Calculated properties

Compound; Space group; Method; V/N [Å³ per atom]
Ca3Zn11; Immm; SevenNet-0 (machine-learned potential); 18.9
Sr2Ag2In; P4/mbm, #127; DFT (r2SCAN); 28.8